Simulation summary

Formula; Space group; Case; Functional; Remark; Ionization potential [eV]; observed
chalcopyrite CdGeAs2; I-42d; (110) surface, 8.4 Å film; DFT (LDA); -; 5.2; -
Cd2Hg3Se2Te3(010) surface; Cm; 4.6 Å film; PBE+D4; -; 5.3; -
WSSe; P-3m1; sheet, 4 layers; DFT-r2SCAN; -; 4.7; -
Mg2Zn2S3Se(11-20) surface; P3m1; 9.8 Å film; PBE0@PBE; -; 7.0; -
alpha-quartz GeO2(0001) surface; -; 11.4 Å film; DFT-PBEsol; -; 8.3; -
CdTe(110) surface; -; 11.7 Å film; revPBE; -; 5.2; ionisation energy = 5.78 eV ((110) face, photothreshold)
wolframite InNbO4(001) surface; -; 10.4 Å film; PW91; -; 6.8; -
Ga4AlPAs4(100) surface; Imm2; 4.0 Å film; DFT-PBEsol; -; 5.4; -
GaAlN2; P4/mmm; (110) surface, 14.5 Å film; DFT (LDA); -; 4.7; -
Mo2SeTe3; P21/m; sheet, 2 layers; HSEsol; -; 5.0; -
SrSbBr(100) surface; Fdd2; 3.7 Å film; PBE0@PBE; doubtful: the cells may differ in a second way, such as a distortion that only some of them made, so their differences needn't come from the stated change; 5.3; -
BC8 Si(110) surface; -; 4.7 Å film, hydrogen-capped; DFT-PBEsol; -; 5.0; -
In6P3SbAs2(10-10) surface; P31m; 6.4 Å film; PBE+D3(BJ); -; 5.0; -
W2Mo3S3Se7; Cm; sheet, 1 layer; r2SCANh; doubtful; 5.9; -
RbAuO2(100) surface; Cmcm; 4.7 Å film; HSE06@PBE; -; 4.4; -
Bi2Te3; -; neutral tellurium monovacancy (VTe) (3-fold site) in a sheet, 35-atom cell; DFT-HSE06; -; 5.2; -